DFT results

1. CsKIn2O2 (space group Cm): MACE-MPA-0 (machine-learned potential) formation energy -1.12 eV/atom
2. InPdRuCd (space group No. 216): r2SCAN formation energy -0.16 eV/atom
3. Ta$_2$AlScO$_8$ (space group No. 10): HSE06 formation energy -3.16 eV/atom
4. ordered Mg$_{0.2}$Hg$_{0.4}$Zn$_{0.4}$O (space group No. 160): HSE06 formation energy -1.14 eV/atom
5. Zn$_3$RhZr$_3$Ge$_2$ (space group No. 189): r2SCAN+SOC (remark: doubtful: it includes the strain energy of another functional's geometry) formation energy -0.70 eV/atom
6. CuAg$_2$SbS$_4$ (space group No. 121): r2SCAN formation energy -0.22 eV/atom
7. Ga$_3$PdBa (space group No. 107): TM formation energy -0.56 eV/atom
8. ordered Ga$_{0.6}$Al$_{0.4}$As$_{0.8}$Sb$_{0.2}$ (space group No. 44): SCAN (remark: doubtful: it includes the strain energy of another functional's geometry) formation energy -0.38 eV/atom